{"compound": "Sc6RuGa2", "space_group": "#189", "method": "BEEF-vdW", "theoretical electronic band gap [eV]": 0.00}
{"compound": "Sc4TeS3Se", "space_group": "#2", "method": "DFT-r2SCAN", "theoretical electronic band gap [eV]": 0.00}
{"compound": "Li2ZnGeS4", "space_group": "#42", "method": "TASK", "theoretical electronic band gap [eV]": 3.25, "measured": "Li2ZnGeS4 (α, orthorhombic): band gap 4.07 eV"}
{"compound": "In2Ga2Se3Te", "space_group": "#6", "method": "r2SCAN+D3(BJ)", "theoretical electronic band gap [eV]": 0.81}
{"compound": "Y2IrNiAl", "space_group": "#44", "system": "(100) surface plane, t_film = 6.2 Å", "method": "DFT-HSE06", "theoretical electronic band gap [eV]": 0.00}
{"compound": "Ti2Pt2In", "space_group": "#127", "system": "(100) surface plane, t_film = 3.7 Å", "method": "HSEsol", "theoretical electronic band gap [eV]": 0.00}
{"compound": "tetragonal CsSrCl3", "method": "DFT-HSE06", "theoretical electronic band gap [eV]": 6.49}
{"compound": "AuAl2", "system": "(311) film, about 13 Å thick", "method": "DFT-HSE06", "theoretical electronic band gap [eV]": 0.00}